PET-OMAD-S (machine-learned potential) predicts that hexagonal titanium diboride(11-20) surface (6.0 Å thick film) has a surface energy σ of 4.1 J/m2.

PW91 predicts that Bi1 Ta1 Te4(100) surface (space group Pmn21) (7.8 Å thick film) (remark: doubtful: it includes the strain energy of another functional's geometry) has a surface energy σ of 0.2 J/m2.

GGA-PBE predicts that Mg1 Ni1(110) surface (space group Pm-3m) (8.5 Å thick film) (remark: doubtful: it includes the strain energy of another functional's geometry) has a surface energy σ of 1.1 J/m2.

MACE-MPA-0 (machine-learned potential) gives zinc blende iron mononitride(110) surface (space group F-43m) (22.1 Å thick film) a surface energy σ of 0.7 J/m2.

LDA gives Ca1 Mn1 Si1(100) surface (space group P4/nmm) (7.9 Å thick film) (remark: doubtful: it includes the strain energy of another functional's geometry) a surface energy σ of 1.3 J/m2.

r²SCAN gives Li1 Mg2 Pt1(110) surface (space group Fm-3m) (6.8 Å thick film) (remark: doubtful: it includes the strain energy of another functional's geometry) a surface energy σ of 1.1 J/m2.

MACE-MPA-0 (machine-learned potential) gives Ni2 Pd1(10-10) surface (space group P-3m1) (9.1 Å thick film) a surface energy σ of 1.9 J/m2.

LAK gives the (110) surface of half-Heusler ScAuSn (space group F-43m) (20.7 Å film) (remark: doubtful: it includes the strain energy of another functional's geometry) a surface energy σ of 1.2 J/m2.

GGA-PBE predicts that B20 manganese monosilicide(001) surface (4.5 Å thick film) has a surface energy σ of 2.0 J/m2.

GGA-PBEsol gives the (100) surface of SrPtGe3 (space group I4mm) (9.0 Å film) a surface energy σ of 0.9 J/m2.

GGA-PBEsol predicts that C1 Si1 Ti2(010) surface (space group Pmc21) (9.4 Å thick film) has a surface energy σ of 2.4 J/m2.

PET-OMAD-S (machine-learned potential) gives strontium disilicide(001) surface (space group P4132) (4.9 Å thick film) a surface energy σ of 0.8 J/m2.

PET-MAD-S 1.6 (machine-learned potential) gives PbFCl-type BaFCl(100) surface (8.9 Å thick film) a surface energy σ of 0.5 J/m2.

GGA-PBEsol predicts that hexagonal indium nitride(10-10) surface (12.3 Å thick film) has a surface energy σ of 1.4 J/m2.

r2SCAN+rVV10 predicts that zirconium titanate(100) surface (space group Pmma) (7.8 Å thick film) has a surface energy σ of 1.0 J/m2.

GGA-PBE gives rock salt cesium chloride(001) surface (space group Fm-3m) (3.5 Å thick film) (remark: doubtful: it includes the strain energy of another functional's geometry) a surface energy σ of 0.1 J/m2.

SevenNet-l3i5 (machine-learned potential) gives silver subfluoride(10-10) surface (space group P-3m1) (10.0 Å thick film) a surface energy σ of 0.6 J/m2.

GGA-PBE gives the (100) surface of Y2AlSi2 (space group Immm) (10.2 Å film) a surface energy σ of 1.4 J/m2.

rigid-ion Morse (force field) predicts that the (001) surface of rutile GeO2 (space group P42/mnm) (5.8 Å film) has a surface energy σ of 1.8 J/m2.

MACE-MPA-0 (machine-learned potential) predicts that rhenium(0001) surface (space group P63/mmc) (11.2 Å thick film) has a surface energy σ of 2.8 J/m2.

GGA-PBE predicts that Ge1 Pd2 Si1(001) surface (space group P21/m) (12.6 Å thick film) has a surface energy σ of 1.1 J/m2.

GGA-PBEsol predicts that Au1 Li2 P1(0001) surface (space group P63/mmc) (3.9 Å thick film) (remark: doubtful: it includes the strain energy of another functional's geometry) has a surface energy σ of 0.5 J/m2.

LDA predicts that C2 Ge1 Si3(100) surface (space group I-4m2) (9.8 Å thick film) (remark: doubtful: it includes the strain energy of another functional's geometry) has a surface energy σ of 1.4 J/m2.

GGA-PBE predicts that Si2 Ta1 Ti1(11-20) surface (space group R-3m) (7.2 Å thick film) has a surface energy σ of 1.8 J/m2.

GGA-PBEsol predicts that Ag1 Na1 O4 Sc2(010) surface (space group C2/m) (4.8 Å thick film) has a surface energy σ of 1.4 J/m2.

GGA-PBE predicts that FeB-type YNi(010) surface (8.1 Å thick film) (remark: doubtful: it includes the strain energy of another functional's geometry) has a surface energy σ of 1.3 J/m2.

MACE-MPA-0 (machine-learned potential) gives N2 Sc1 Y1(110) surface (space group P4/mmm) (14.2 Å thick film) a surface energy σ of 1.0 J/m2.

r²SCAN gives the (10-10) surface of YRe2 (space group P63/mmc) (9.4 Å film) (remark: doubtful: it includes the strain energy of another functional's geometry) a surface energy σ of 2.1 J/m2.

PBE+D4 gives the (100) surface of BiCuSeO (space group P4/nmm) (7.7 Å film) (remark: doubtful: it includes the strain energy of another functional's geometry) a surface energy σ of 0.8 J/m2.

r²SCAN gives C2 Ta1 Ti1(110) surface (space group P4/mmm) (4.4 Å thick film) a surface energy σ of 1.9 J/m2.

In the lab, Fe (δ, Im-3m) shows a mean surface energy of 1.91 J/m² (at melting point, in argon, zero creep). GGA-PBE predicts that hcp iron(0001) surface (7.6 Å thick film) (remark: doubtful) has a surface energy σ of 2.9 J/m2.

GGA-PBEsol predicts that Ge2 Na6 Zn1(010) surface (space group C2/m) (7.8 Å thick film) has a surface energy σ of 0.5 J/m2.